{"compound": "monoclinic H2Al2TeSeO10", "space_group": "No. 5", "method": "DFT-r2SCAN", "average distance from Te to its 4 nearest neighbors [Å]": 1.806, "average distance from Se to its 4 nearest neighbors [Å]": 1.650}
{"compound": "perovskite potassium nickel trifluoride", "space_group": "No. 221", "system": "point defect V_K⁰, 40-atom host supercell", "method": "DFT-r2SCAN", "average nearest-neighbor outward relaxation at the defect site [Å]": 0.065, "largest displacement magnitude among host-lattice atoms [Å]": 0.065}
{"compound": "trigonal Al5GaAs3Sb3", "space_group": "No. 156", "system": "point defect S_As (next to 1 Al and 3 Ga), 1/12 substitution", "method": "DFT-r2SCAN", "remark": "doubtful: the moment doesn't fit the electron count, so bands are partly filled on this k-mesh", "net spin magnetisation per cell [μ_B]": 0.770, "largest on-site spin moment [μ_B]": 0.084}
{"compound": "Zr2Ni2GeSb", "space_group": "I-42d", "system": "(110) surface, 6.3 Å film", "method": "DFT-HSE06", "computed band gap [eV]": 0.00}
{"compound": "tetragonal YCoRuGe2 (yttrium cobalt ruthenium germanide)", "space_group": "No. 119", "method": "rev-vdW-DF2", "DOS near EF (about ±0.2 eV) [states/eV per atom]": 0.433}
{"compound": "monoclinic ordered LaSi0.125Ge0.875", "space_group": "No. 8", "method": "DFT-HSE06", "DOS near EF (about ±0.4 eV) [states/eV per atom]": 0.607, "enthalpy of mixing ΔH_mix from the Cmcm end members LaGe and LaSi [meV per atom]": 2.042}
{"compound": "BaAg2Al2", "space_group": "I4/mmm", "method": "DFT (LDA)", "remark": "doubtful: it includes the strain energy of another functional's geometry", "ΔHf [eV/atom]": -0.25}
{"compound": "rhombohedral Ga4HgAs4S", "space_group": "No. 160", "method": "DFT-PBEsol", "computed minimum direct band gap [eV]": 0.222}